| Compound | Space group | Case | Functional | Remark | Result |
|---|---|---|---|---|---|
| alpha-quartz silica | P3221 | Re_Si center | DD-RSH-CAM | - | r_min(Re–O), charge state q = +3 1.68 Å; off-center distance of the Re dopant, charge state +3 0.04 Å; r_min(Re–O), charge state q = +2 1.73 Å; off-center distance of the Re dopant, charge state +2 0.01 Å; r_min(Re–O), charge state q = +1 1.79 Å; off-center distance of the Re dopant, charge state +1 0.06 Å |
| magnesium aluminate spinel | Fd-3m | Re_Mg center | HSE06 | this charge state isn't settled | r_min(Re–O), charge state q = +5 1.72 Å; off-center distance of the Re dopant, charge state +5 0.40 Å; r_min(Re–O), charge state q = +4 1.73 Å; off-center distance of the Re dopant, charge state +4 0.40 Å; r_min(Re–O), charge state q = +3 1.83 Å; off-center distance of the Re dopant, charge state +3 0.01 Å |
| sinoite (disilicon dinitride oxide) | - | Re_Si center | HSE06 | - | r_min(Re–O), charge state q = +2 1.78 Å; off-center distance of the Re dopant, charge state +2 0.09 Å; r_min(Re–O), charge state q = +1 1.81 Å; off-center distance of the Re dopant, charge state +1 0.18 Å; r_min(Re–O), charge state q = 0 1.82 Å; off-center distance of the Re dopant, charge state 0 0.27 Å |
| hexagonal lanthanum oxide | - | Re_La center | HSE06 | - | r_min(Re–O), charge state q = 0 1.92 Å; off-center distance of the Re dopant, charge state 0 1.04 Å; r_min(Re–O), charge state q = -1 1.99 Å; off-center distance of the Re dopant, charge state -1 1.07 Å; r_min(Re–O), charge state q = -2 2.00 Å; off-center distance of the Re dopant, charge state -2 1.18 Å |